{"compound": "Ba2TaNbO6", "space_group": "P4/mmm", "system": "1 + 1 superlattice", "method": "r2SCAN", "volume per atom [Å3/atom]": 14}